Computed values

* Ni4BiSb3 [P-6m2]: r²SCAN volume 17.7 Å^3/atom
* KAgMo3O10 [No. 62]: r2SCAN+U volume 14.1 Å^3/atom